Simulation summary

gaseous WCl5(SH)⁺ (doublet, cation of: pentachloro(sulfanyl)tungsten) was studied in ωB97X-D3(BJ), where its largest Cl–W–S bond angle equals 166 deg. gaseous WCl5(SMe) (name: pentachloro(methanethiolato)tungsten) was studied in ωB97X-D3(BJ), where its largest Cl–W–S bond angle equals 170 deg.